Computed values

LDA gives Ti6W3Ni2Pd [Immm] a DOS within ~0.4 eV of E$_F$ of 0.694 states/eV per atom.

r2SCAN predicts that SrCaPt$_2$Ge$_2$Si$_4$ [Amm2, No. 38] has a DOS within ~0.4 eV of E$_F$ of 0.284 states/eV per atom, an ω$_{max}$(Γ) of the simulation cell of 415.1 cm^-1 and an enthalpy of mixing ΔH$_{mix}$ from the I4mm end members CaPtGeSi$_2$ and SrPtGeSi$_2$ of 2.602 meV atom⁻¹.

optPBE-vdW predicts that Rh3Cu6InSn2 [C2/m] has a DOS within ~0.4 eV of E$_F$ of 0.406 states/eV per atom and an enthalpy of mixing ΔH$_{mix}$ from the P4/mmm end members RhCu$_2$In and RhCu$_2$Sn of -6.233 meV atom⁻¹.

PBEsol predicts that Pt$_3$Cd$_2$ [C2/m, No. 12] has a DOS within ~0.4 eV of E$_F$ of 0.562 states/eV per atom and an ω$_{max}$(Γ) of the simulation cell of 200.0 cm^-1.

PBEsol gives Pt$_2$InF$_8$ [C2/m, No. 12] (ε$_{biax}$ = +3% in the (010) plane) a DOS within ~0.4 eV of E$_F$ of 0.248 states/eV per atom.

optB88-vdW predicts that Hf$_2$ZrGa$_3$Al$_6$ [Fmmm, No. 69] (ε$_{biax}$ = +0.8% in the (001) plane) has a DOS within ~0.4 eV of E$_F$ of 0.321 states/eV per atom.

AM05 gives Pd$_2$AuZn [Cmmm, No. 65] a DOS within ~0.4 eV of E$_F$ of 0.299 states/eV per atom.

PBEsol gives CoIr$_3$ [P4/mmm, No. 123] a DOS within ~0.4 eV of E$_F$ of 1.289 states/eV per atom, an ω$_{max}$(Γ) of the simulation cell of 225.5 cm^-1 and a largest on-site spin moment of 0.974 Bohr magnetons.

HSE06 gives Au$_4$Sn [I4/m, No. 87] a DOS within ~0.4 eV of E$_F$ of 0.250 states/eV per atom and an ω$_{max}$(Γ) of the simulation cell of 114.2 cm^-1.

PBEsol predicts that BaSrInGaAl$_2$ [Imm2, No. 44] has a DOS within ~0.4 eV of E$_F$ of 0.366 states/eV per atom, a Hill-averaged shear modulus G$_H$ of 23.65 GPa, a Hill Young's modulus E$_H$ of 57.93 GPa, an ω$_{max}$(Γ) of the simulation cell of 254.3 cm^-1, an enthalpy of mixing ΔH$_{mix}$ from the P4mm end members BaSrGa$_2$Al$_2$ and BaSrIn$_2$Al$_2$ of 6.866 meV atom⁻¹ and a Hill-averaged Poisson ratio of 0.225.

HSE06 gives LaC [I4/mmm] (remark: doubtful: the average over energy may be far from the value at the Fermi level itself, and can even change the other way) a DOS within ~0.4 eV of E$_F$ of 0.267 states/eV per atom.

r2SCAN gives CoCuPt8 [Cmmm] a DOS within ~0.4 eV of E$_F$ of 1.115 states/eV per atom, a spin polarisation of the electronic states near the Fermi level of -17.10 %, an ω$_{max}$(Γ) of the simulation cell of 226.3 cm^-1, a largest on-site spin moment of 2.293 Bohr magnetons and an enthalpy of mixing ΔH$_{mix}$ from the I4/mmm end members CoPt$_4$ and CuPt$_4$ of 10.45 meV atom⁻¹.

PBEsol gives CdGdNiGe$_2$ [F222, No. 22] a DOS within ~0.4 eV of E$_F$ of 0.602 states/eV per atom, a spin polarisation of the electronic states near the Fermi level of -50.20 %, an ω$_{max}$(Γ) of the simulation cell of 276.6 cm^-1 and a largest on-site spin moment of 6.981 Bohr magnetons.

N12 predicts that Ag$_2$MnInO$_4$ [C2/m, No. 12] has a DOS within ~0.4 eV of E$_F$ of 0.157 states/eV per atom and a largest on-site spin moment of 3.371 Bohr magnetons.

PBEsol predicts that CrCuSe$_4$ [P2/m, No. 10] has a DOS within ~0.4 eV of E$_F$ of 0.380 states/eV per atom, a Hill-averaged shear modulus G$_H$ of 27.51 GPa, a Hill Young's modulus E$_H$ of 68.78 GPa, an ω$_{max}$(Γ) of the simulation cell of 277.2 cm^-1, a largest on-site spin moment of 2.518 Bohr magnetons and a Hill-averaged Poisson ratio of 0.250.

r2SCAN gives Ba3Hf2TiP6 [C2/m] a DOS within ~0.4 eV of E$_F$ of 0.193 states/eV per atom, an ω$_{max}$(Γ) of the simulation cell of 322.5 cm^-1 and an enthalpy of mixing ΔH$_{mix}$ from the R-3m end members BaTiP$_2$ and BaHfP$_2$ of 7.771 meV atom⁻¹.